SF4 adsorbed on α-cristobalite SiO2(101) with 4.9 single silanols per nm², coverage 0.61 per nm², intact by HSE06-D3//r²SCAN+rVV10 (remark: the same calculation in r2SCAN+rVV10 missed its lab check) → adsorption energy (negative if bound) -0.49 eV
gas-phase dissociative electron attachment e⁻ + SiF2(SMe) → SiF2⁻ + SMe by PBE0-D3(BJ)//ωB97X-D3(BJ) (remark: not checked against measurements) → thermodynamic threshold energy at 0 K 1.35 eV
5.5 HCl per nm² adsorbed on hydroxylated wurtzite ZnO(0001) with 5.6 bridging OH per nm², 1.08 nm² slab cell by RPBE//r²SCAN+rVV10 (remark: a rebuilt layer, which a real surface needn't reach; the polar slab has an unscreened field) → ΔE_vac vs. the unmodified surface (referenced to the potential deep in the slab) 2.74 eV
the gas-phase dissociative ionization e⁻ + SiH3(nBu) → SiH3⁺ + nBu + 2 e⁻ by PBE0-D3(BJ)//ωB97X-D3(BJ) (remark: not checked against measurements) → thermodynamic threshold energy at 0 K 11.68 eV
monoclinic (P21/c) Hf0.25Zr0.75O2, stress-free, one quasi-random Zr24Hf8O64 cell by PBEsol (remark: not checked against measurements) → energy difference from the polar Pca2_1 phase, E − E(Pca2_1) -54.5 meV per formula unit
gas-phase reaction InMe(NMe2)2 → In(NMe2)2 + Me by PBE0-D3(BJ) → reactant In-C distance to the leaving group 2.141 Å, total Mayer-Wiberg bond order to the leaving ligand 0.88, k_rel (relaxed force constant) of the bond undergoing dissociation 199 N/m, Q_Bader(L), L = leaving ligand, reactant geometry -0.35 e, vertical bond dissociation energy, electronic energy only 311 kJ mol⁻¹
amorphous In-Ga-Zn oxide (In:Ga:Zn = 4:2:3), O atom (bonded to 2 In, 1 Ga and 1 Zn; 3.03 Å from the defect) at interstitial H (charge -1; as H on metal; nearest metals In at 1.8 Å, Ga at 2.3 Å, Ga at 2.7 Å, Zn at 2.8 Å and Zn at 3.0 Å) by r²SCAN (remark: not checked against measurements; a learned potential made the glass; usually not the lowest form at this charge; without the cell's charged background, about 0.2 eV higher per unit of positive charge; with the core hole its sign may differ) → initial-state O 1s core-level shift (CLS) from the mean O binding energy in the defect-free film 0.05 eV, O 1s binding energy shift in the initial-state approximation, relative to the same atom without the defect 0.06 eV
Si dangling bond (backed by two Si and one O) with P in place of the Si near the interface of Al2O3 on Si(001), d = 0.6 Å into Si, interface 2: lower Si(001)/Al2O3 by HSE06 (remark: one site in one model; this method missed its lab check) → isotropic P-31 hyperfine parameter of the atom with the largest spin population, charge -1 121.5 MHz
gaseous WF2(OH)⁺, cation of: difluoro(hydroxo)tungsten by ωB97M-V//ωB97X-D3(BJ) (remark: a ground state's spin is unsure; spin-contaminated) → ground-state spin multiplicity (2S + 1) 1
regular In-O bond near the a-HfO2/a-In3GaZn2O8 interface, 2.3 Å into the amorphous In3GaZn2O8 from interface 1, total charge 0, reaction: among the atoms of In-O + HF, a step that breaks O-H and forms O-H by r²SCAN (remark: one path at one site in one model; a more direct path may be much lower; only H's modes are counted; not checked against measurements) → zero-point energy contribution to the forward reaction barrier for hydrogen (¹H) -0.047 eV, change in forward barrier height due to zero-point energy, deuterated -0.034 eV, ΔZPE‡_rev (H) -0.059 eV, ZPE(transition state) − ZPE(final state) for deuterium -0.042 eV, zero-point energy of the products minus that of the reactants, with hydrogen 0.011 eV, zero-point vibrational energy (ZPVE) correction to the energy of reaction, deuterium case 0.008 eV
aqueous oxidation of the Si-H bond of Si-H at a corner of a ten-atom cage cut from silicon and capped with H, as on a (111) face (a cluster model of silicon) by HO2⁻, explicit solvation by 3 extra waters, 1 molar etchant, oxidation in more than one elementary step by ωB97M-V/SMD//B3LYP-D4 (remark: this method missed its lab check) → electronic complexation energy (reactant complex minus separated reactants) -25.8 kJ mol⁻¹, electronic energy of the Si–O bond-forming first transition state with respect to the separated reactants -26.5 kJ mol⁻¹, electronic energy of the intermediate (IM, adduct) relative to the separated-reactant asymptote -44.9 kJ mol⁻¹, electronic energy of the post-reactive complex measured from the reactants at infinite separation -467.2 kJ mol⁻¹
transition state in the aqueous cleavage of the Ge-Si bond of Ge(SiH3)(OH)2-SiH3 (a cluster model of SiGe) by water (helped by HF), 3 further explicit waters, etchant at 1 mol/L, direct path with no adduct; at this point: Ge-O forms, Ge-Si breaks and H transfer by ωB97M-V/SMD//B3LYP-D4 → Ge-Si WBO (bond to leaving group) 0.10, partial charge on the central Ge from IAO population analysis 1.29 e, q_IAO(leaving Si) -0.28 e, WBI(Ge–O, forming) 0.67
O at the Σ11 (113)[1-10] symmetric tilt grain boundary in fcc Cu, substituting for Cu 1.0 Å from the boundary plane, one solute atom per 0.85 nm² by r²SCAN (remark: this method missed its lab check) → segregation energy from interstitial solution in bulk copper (negative when the solute is bound) -0.09 eV
a-InGaZnO (In:Ga:Zn = 1:4:1), O atom (neighbours Ga at 1.82 Å (which has 5 O), Ga at 2.05 Å (4 O), In at 2.21 Å (4 O); 2.05 Å from the defect) at an O vacancy holding one H (charge -1; as H on metal; the missing O was bonded to 3 Ga; nearest metals Ga at 1.8 Å, Ga at 2.0 Å, Ga at 2.3 Å, In at 2.8 Å and Ga at 2.9 Å) by HSE06 on r²SCAN geometries (remark: such values missed their lab check; a learned potential made the glass; metals trap two of the electrons, and in HSE06 such forms are almost never as stable as charge +1; includes a lasting rearrangement of the glass; the sign means little, as η is near 1) → ¹⁷O quadrupole coupling C_Q (eQV_zz/h) -2.91 MHz, EFG asymmetry parameter η 0.93
polar orthorhombic ZrO2 (space group 29) with a cation-site Ti fraction of 6.25%, (111) film, in-plane biaxial strain -2%, a single quasi-random Zr30Ti2O64 configuration by LDA (remark: not checked against measurements) → tr(ε^S)/3 (static, relative) 24.8, εzz^S (static, z along the film normal) 26.2, average high-frequency dielectric constant ε∞ 5.65, low-frequency dielectric constant along [100], the long axis, at constant strain 21.5, clamped static relative permittivity along b 26.7, static dielectric tensor component ε33 at fixed strain, with 3 along the polar axis c 26.2
GaAs (F-43m), As vacancy at the As core of the 30° Shockley partial, Burgers vector 1/6⟨112⟩, line along ⟨110⟩, glide plane (111), core structure: glide set, with its core atoms paired along the line, one defect per 16.0 Å of line by HSE06 on r²SCAN geometries (remark: not checked against measurements; includes the potential of a charged line, which depends on the cell) → charge transition level ε(+1/-1) at the dislocation core, relative to the bulk VBM 0.38 eV
uncovered, distorted (100) face of TaN in its cubic phase, surface Ta atom (bonded to 5 N, and to O of the adsorbate; 0.5 Å below the adsorbate-free surface's top heavy atom; one of 2 alike) beside reacted acetylacetone (enol) (split into C5H7O (on Ta) and OH (on Ta)), adsorbed at an areal density of 0.65/nm² by PBEsol ΔSCF on r²SCAN+rVV10 geometries (remark: its lab check passed, but had no case like this; the thin slab distorts; the surface is metastable, as it has a lower form; the slab is probably too thin, so it may be 0.4 eV off; other products may be lower) → Ta 4f7/2 BE shift from the substrate signal 0.01 eV
beta1-AlCu3, relaxed using the r2SCAN functional by PBEsol + Boltzmann transport with a constant relaxation time (remark: the same calculation in r2SCAN missed its lab check on Hall coefficients for a constant mean free path; the lattice has imaginary phonons at 295 K in one or more functionals) → ordinary Hall coefficient R0 in the weak-field limit at 295 K (negative for electron-like carriers) 0.234 ×10⁻¹⁰ m³/C
AlN(0001) surface with 3/4 of the topmost Al atoms terminated by NH2 and the remaining 1/4 by NH3, surface N atom (bonded to 3 H and Al; donating 2 H bonds to F, donating 2 H bonds to N; level with the adsorbate-free surface's top heavy atom) beside reacted hexafluorobutadiene (split into C4HF5 (with H from the slab, on N) and F (with no bond to the surface)), adsorbed at an areal density of 1.00/nm² by r²SCAN ΔSCF on r²SCAN+rVV10 geometries (remark: its lab check passed, but had no case like this; the slab has an unscreened polarization field; the slab's own field lowers the top's lines by roughly 0.55 eV against the substrate's; other products may be lower) → N 1s BE (vs. E_vac of the adsorbate-free surface, one-point calibration to experiment) 402.50 eV, N 1s BE shift from the substrate signal 1.80 eV, N 1s CLS in the initial-state approximation, relative to the substrate peak 0.62 eV
the aqueous cleavage of the Si-N bond of SiH(NH2)2-NHSiH3 (a cluster model of hydrogen-rich nitride or polysilazane) by water (helped by H3PO4), 3 further explicit waters, etchant at 1 mol/L, associative path by r²SCAN-D4/SMD//B3LYP-D4 (remark: this method missed its lab check; the change with temperature is unreliable; probably overstates the barrier, as another protonated group would leave first; ωB97M-V's Si-N barriers are far below those from measured etch rates) → log10 k (Eyring, per bond, k in s⁻¹, 80 °C, 1 M etchant) 4.0, log10 k (Eyring, per bond, k in s⁻¹, 160 °C, 1 M etchant) 5.6
hexagonal La2O3, zinc incorporated on the lanthanum sublattice, total magnetic moment 1 μB for q = -2 and 0 μB for q = -3 by r²SCAN (remark: one charge is never the lowest (negative U); the carrier changes its orbital on the way; from an extrapolated curve; such barriers missed their lab check, and real ones can be far lower) → classical barrier to electron trapping by the defect in charge state -2, from configuration-coordinate curves 0.09 eV
(111)-oriented Si with 100% of its top-layer atoms carrying one CH3 apiece, etch step (*Si)3Si(CH3) + HF(g) → (*Si)2SiF(CH3) + *SiH (HF breaking the Si-Si back bond), A_cell = 1.15 nm² by HSE06-D3(BJ)//r²SCAN+rVV10 (remark: its k-points omit Γ, so the gap may be too wide) → computed energy gap Eg of the thin slab with its surface states prior to the reaction 1.81 eV, highest occupied orbital energy of the initial slab on the absolute vacuum scale -4.37 eV, vacuum-referenced lowest unoccupied eigenvalue of the slab prior to the step -2.56 eV, computed Eg of the thin slab at the TS, surface states included 1.84 eV, computed thin-slab energy gap with the products still on the surface, taking surface states into account 1.88 eV
C on Si's site near the interface of SiO2 on the polar faces of 4H-SiC, 0.8 Å into the 4H-SiC from interface 1, the Si face, (0001), of 4H-SiC against SiO2, at a site bonded to 3 C + 1 O by HSE06 (remark: one site in one model; a metastable level; not converged with the cell's size; this method missed its lab check) → (-1/-2) charge transition level above the VBM of 4H-SiC 2.97 eV, -1/-2 transition level below the CBM of 4H-SiC 0.17 eV, defect level (-1/-2) above EV of a-SiO2 5.14 eV, separation between the amorphous SiO2 conduction-band edge and the -1/-2 trap level, EC − Et 2.33 eV
H-passivated Si(001)-2×1, except at the reaction site, with a single subsurface Ga atom just below that site, reaction B2H6(g) → BH3* + BH3(g) (dissociative adsorption) at the two atoms of one dimer (bare Si and bare Si), in-plane supercell area 2.36 nm² by rev-vdW-DF2//r²SCAN+rVV10 (remark: not checked against measurements) → energy of adsorption before reaction, with negative values for bound states -0.26 eV, reaction energy from separated reactants to separated products 1.11 eV, reaction energy at the most stable site found, from separated reactants to separated products 0.37 eV
first activated complex in the rupture of the Si–N bond of Si(NH2)F2–N(SiH3)2 (a cluster mimicking silicon nitride) by OH⁻ in aqueous medium, 3 further explicit waters, etchant at 1 mol/L, associative path; at this point: Si-O forms and H transfer by B3LYP-D4/C-PCM → Si–N distance to the leaving group 1.714 Å, imaginary frequency magnitude 88 cm-1, interatomic distance r(Si-O) for the developing bond 2.540 Å, bond angle between the attacking and departing groups 86 degrees
Si(110)/SiO2 interface, Si dangling bond (backed by three Si, a centre of the Pb family) near the interface, 0.7 Å into the Si from interface 2, total charge 0, reaction: Si• + H2O → Si-OH + H by LC-ωPBE (remark: one path at one site in one model; the bonds that change differ from those named; the released atom ends up bonded, not free; not checked against measurements) → energy of the transition state with respect to the neutral dangling bond plus free H2O 1.40 eV
fourth transition state in the aqueous cleavage of the Si-O bond of Si(OH)2-O in the ring Si(OH)2O(SiH2O)4 (a cluster model of SiO2) by HF with H3O⁺, 3 further explicit waters, etchant at 1 mol/L, its parts already together, associative path; at this point: Si-O breaks by B3LYP-D4/C-PCM → Si–O distance to the leaving group 2.209 Å, imaginary frequency magnitude 122 cm-1
Sb atom adsorbed on the surface of a freestanding 1T-SnS2 monolayer by r²SCAN+rVV10 (remark: depends on the cell's size; a carrier spreads over the cell; such values missed their lab check) → charge-state transition level (+1/0) referenced to the VBM 1.52 eV, charge-state transition level (+1/0) under the CBM 0.44 eV, CTL (+1/0) w.r.t. vacuum -5.60 eV
reaction [Y(H2O)8]³⁺ + C2O4²⁻ ⇌ [Y(C2O4)(H2O)7]⁺ + H2O in aqueous solution, ligand, in any protonation state: oxalate by LC-ωPBE-D3(BJ)/SMD//B3LYP-D4 with no outer waters (remark: the same calculation in ωB97M-V/SMD missed its lab check; the method's mean absolute error on like measurements is 8.8 log units) → log₁₀ K_bind (25 °C) 11.4
bare TiN(100) versus amorphous SiO2 with 4.1 OH per nm², initial uptake of (2,4-dimethylpentadienyl)(ethylcyclopentadienyl)ruthenium after the inhibitor aniline (100 Pa; a full layer wherever it stays), precursor partial pressure 10 Pa by transition-state theory on optB88-vdW//r²SCAN+rVV10 (no better than guessing on published processes) (remark: r2SCAN+rVV10 missed its lab check on sticking probabilities; first steps on ideal surfaces, not a film's selectivity; one patch of a glass that a learned potential made; the limits are for a further step that takes 1 s or no time; the slab has a lower form; this approach missed its lab check on selectivity; uptake on SiO2 is rough; uptake on TiN(100) is rough) → lower limit of lg(r_TiN(100)/r_SiO2) at 150 °C -63.5, upper-bound log10 uptake-rate ratio TiN(100)/SiO2 at 150 °C -59.2
monoclinic HfO2 (P21/c), tungsten at an interstitial site, charge +3, spin 1/2, about C1 symmetry, nucleus: Hf with 7 O at 2.07 to 2.21 Å, 2.85 Å from the atom with the most spin by r²SCAN on HSE06 geometries → ∫(ρ↑ − ρ↓) dV over the atom's Voronoi cell 0.086 electrons
GaN, nitrogen on the gallium site, charge +2, atom: N with 3 Ga at 1.86 to 1.88 Å, 2.7 Å from the defect by r²SCAN ΔSCF (remark: such values missed their lab check) → ΔEB(N 1s) relative to the perfect crystal -0.78 eV, initial-state N 1s binding-energy shift with respect to the pristine crystal -0.78 eV, final-state relaxation contribution to the N 1s BE shift from the perfect-lattice value 0.00 eV